First-principles data

CoNiAl₂ (Fm3̄m), Pd substituting for Co (Pd_Co), 1 of 8 replaced
functional: DFT-PBE
lattice parameter along the a axis: 5.788 Å
doped-site bond distance d_avg, averaged over the 8 nearest neighbours: 2.568 Å
per-atom volume change ΔV/V_0: 1.562 %

Na2LiGa3S3Se3 (P31m)
functional: DFT-PBE
lattice parameter along the a axis: 6.430 Å
lattice constant c: 6.725 Å
mass per unit volume: 4.104 g/cc
average nearest-neighbor distance ⟨d_NN⟩: 2.611 Å
smallest interatomic separation: 2.535 Å

Si₄C₃Ge (P4̄3m), N substituting for C (N_C), 1 of 12 replaced
functional: DFT-PBE
lattice parameter along the a axis: 4.691 Å
doped-site bond distance d_avg, averaged over the 4 nearest neighbours: 2.002 Å
per-atom volume change ΔV/V_0: -0.498 %

BiIn3O6 (R3), Ce substituting for In (site 1 of 3), 1 in 9
functional: DFT-PBEsol
lattice parameter along the a axis: 5.705 Å
lattice constant c: 14.87 Å
doped-site bond distance d_avg, averaged over the 6 nearest neighbours: 2.303 Å
per-atom volume change ΔV/V_0: 2.770 %